Simulation summary

With B3LYP-D4/C-PCM with no outer waters, we obtain for aqueous [Cd(C3H4N2)(OH)(H2O)4]⁺ (octahedral, singlet, ligand bound by 1 ring N, protonated at ring N; ligand, in any protonation state: imidazole) an O–H distance for the bond involving the most positive hydrogen atom of 0.970 Å, a vibrational ZPE of 469.8 kJ/mol and a Cd coordination number of 6.
Calculations on the uncharged aqueous species [Ru(OH)₂(H₂O)₄] (distorted octahedral coordination, spin singlet) with B3LYP-D4/C-PCM with no outer waters yield an O–H distance for the bond involving the most positive hydrogen atom of 0.971 Å, a vibrational ZPE of 329.1 kJ/mol and a Ru coordination number of 6.
Calculations on the aqueous [MoO(OH)₄]⁻ ion (distorted square pyramidal, doublet) with B3LYP-D4/C-PCM with no outer waters yield an O–H distance for the bond involving the most positive hydrogen atom of 0.971 Å, a vibrational ZPE of 145.7 kJ/mol and a Mo coordination number of 5.
With B3LYP-D4/C-PCM with no outer waters, we obtain for the uncharged aqueous species [Cu(CO₃)(H₂O)₄] (distorted octahedral, doublet, ligand bound by 2 O; ligand, in any protonation state: carbonate) an O–H distance for the bond involving the most positive hydrogen atom of 0.972 Å, a vibrational ZPE of 293.9 kJ/mol and a Cu coordination number of 6.
Calculations on the uncharged aqueous species [WO₂(H₃SiO₄)₂(H₂O)₂] (distorted octahedral, singlet, ligand bound by 2 O, protonated at O ×6; ligand, in any protonation state: silicate) with B3LYP-D4/C-PCM with no outer waters yield an O–H distance for the bond involving the most positive hydrogen atom of 0.969 Å, a vibrational ZPE of 396.7 kJ/mol and a W coordination number of 6.
Calculations on aqueous [Ag(C2H2N3)(H2O)] (linear, singlet, ligand bound by 1 ring N; ligand, in any protonation state: 1,2,4-triazole) with B3LYP-D4/C-PCM with no outer waters yield an O–H distance for the bond involving the most positive hydrogen atom of 0.972 Å, a vibrational ZPE of 191.7 kJ/mol and an Ag coordination number of 2.
With B3LYP-D4/C-PCM with no outer waters, we obtain for [MnF₂(H₂O)₄]+ in water (octahedral, S = 2) an O–H distance for the bond involving the most positive hydrogen atom of 0.972 Å, a vibrational ZPE of 268.0 kJ/mol and a Mn coordination number of 6.
Calculations on the uncharged aqueous species [Ce(C₆H₅O₇)(H₂O)₆] (capped square antiprismatic, doublet, ligand bound by 1 alcohol OH and 2 carboxyl O, protonated at coordinated alcohol O; ligand, in any protonation state: citrate) with B3LYP-D4/C-PCM with no outer waters yield an O–H distance for the bond involving the most positive hydrogen atom of 0.970 Å, a vibrational ZPE of 683.4 kJ/mol and a Ce coordination number of 9.
With B3LYP-D4/C-PCM with no outer waters, we obtain for aqueous [TaF2(OH)4]⁻ (octahedral, singlet) an O–H distance for the bond involving the most positive hydrogen atom of 0.968 Å, a vibrational ZPE of 141.9 kJ/mol and a Ta coordination number of 6.
Calculations on [Fe(C₂H₇O₇P₂)(OH)(H₂O)₄]+ in water (octahedral, sextet, ligand bound by 1 phosphoryl O, protonated at alcohol O and phosphoryl O ×3; ligand, in any protonation state: 1-hydroxyethane-1,1-diphosphonate) with B3LYP-D4/C-PCM with no outer waters yield an O–H distance for the bond involving the most positive hydrogen atom of 0.972 Å, a vibrational ZPE of 604.5 kJ/mol and a Fe coordination number of 6.
Calculations on [Pt(NH₃)(OH)(H₂O)₂]+ in water (S = 0 state in square-planar geometry) with B3LYP-D4/C-PCM with no outer waters yield an O–H distance for the bond involving the most positive hydrogen atom of 0.974 Å, a vibrational ZPE of 271.6 kJ/mol and a Pt coordination number of 4.
Calculations on [Fe(C₂H₇NO)(H₂O)₅]3+ in water (octahedral, sextet, ligand bound by 1 alcohol O, protonated at amine N; ligand, in any protonation state: ethanolamine) with B3LYP-D4/C-PCM with no outer waters yield an O–H distance for the bond involving the most positive hydrogen atom of 0.972 Å, a vibrational ZPE of 597.4 kJ/mol and a Fe coordination number of 6.
With B3LYP-D4/C-PCM with no outer waters, we obtain for aqueous [SbF5(OH)]⁻ (octahedral, singlet) an O–H distance for the bond involving the most positive hydrogen atom of 0.974 Å, a vibrational ZPE of 60.8 kJ/mol and a Sb coordination number of 6.
Calculations on the uncharged aqueous species [Ru(NH₃)(OH)₄(H₂O)] (octahedral coordination, spin triplet) with B3LYP-D4/C-PCM with no outer waters yield an O–H distance for the bond involving the most positive hydrogen atom of 0.973 Å, a vibrational ZPE of 309.1 kJ/mol and a Ru coordination number of 6.
Calculations on the uncharged aqueous species [Ti(OH)₃(H₂O)₃] (octahedral, S = 1/2) with B3LYP-D4/C-PCM with no outer waters yield an O–H distance for the bond involving the most positive hydrogen atom of 0.971 Å, a vibrational ZPE of 286.8 kJ/mol and a Ti coordination number of 6.
With B3LYP-D4/C-PCM with no outer waters, we obtain for [In(H₂PO₄)₂(H₂O)₄]+ in water (octahedral, singlet, ligand bound by 2 phosphoryl O, protonated at phosphoryl O ×4; ligand, in any protonation state: phosphate) an O–H distance for the bond involving the most positive hydrogen atom of 0.973 Å, a vibrational ZPE of 467.1 kJ/mol and an In coordination number of 6.